DFT results

Calculations on tetragonal ZnSiSb2 (P4/mmm, tetragonal) with GGA-PBEsol (remark: doubtful) yield a density of states within about 0.2 eV of the Fermi level of 0.455 states/eV per atom.
Calculations on HfSnPtSe6 (P3m1) with SevenNet-0+D3(BJ) (machine-learned potential) yield a lowest optical phonon at the zone centre (negative if imaginary) of 13.71 cm⁻¹.
With GGA-PBE, we obtain for monoclinic Sc2CoNbO6 (C2/m, monoclinic) a mean distance from the Nb site to its 6 nearest neighbours of 2.011 Å.
With GGA-PBE, we obtain for delta-tungsten mononitride (-1.5% uniaxial deformation along [11-20]) a mean transverse strain of 0.379 %.
With B3LYP, we obtain for hexagonal aluminum nitride (AlN) (P6_3/mmc, hexagonal) (at 3 GPa) a calculated band gap of 3.50 eV. When AlN (2H, P63mc) at ambient pressure is measured, the band gap is 6.2 eV (300 K).
With HSE06@PBE, we obtain for rhombohedral Zr2Rh2BiSb (R3m, rhombohedral) a calculated band gap of 1.21 eV.
Calculations on B2 ScAl (Pm-3m) with r²SCAN yield a density of states within about 0.2 eV of the Fermi level of 0.369 states/eV per atom, a mean Fermi velocity of 5.080 10⁵ m/s, a shear modulus (Hill average) of 46.60 GPa, a Young's modulus (Hill average) of 117.4 GPa, an elastic constant C11 of 99.92 GPa and an elastic constant C12 of 72.17 GPa.
With WC+SOC, we obtain for WC-type tantalum nitride a density of states at the Fermi level of 0.023 states/eV per atom.
With PBE+D3(BJ), we obtain for MoSeS (P-3m1) a hole mass (harmonic mean over directions) of 0.788 m_e.
Calculations on rhombohedral SrTi2SnO6 (R32, rhombohedral) with GGA-PBE yield a density of 5.418 g/cm³, a mean distance to the nearest neighbour of 2.099 Å, a lattice constant a of 5.575 Å, a lattice constant c of 13.60 Å and a mean distance from the Sn site to its 3 nearest neighbours of 2.566 Å.
With GGA-PBEsol, we obtain for Sr2ZrRuO6 (I4/m) (-1.5% biaxial strain in the (001) plane) a spin polarisation near the Fermi level of -94.29 %, a largest spin moment on one atom of 1.382 μB, an energy relative to the unstrained cell of 6.569 meV/atom and a mean in-plane stress, positive in tension of -5.146 GPa.
Calculations on orthorhombic TiNbVN3 (Imm2, orthorhombic) (-1.5% uniaxial deformation along [100]) with SevenNet-l3i5 (machine-learned potential) yield a volume of 9.8 Å³ per atom.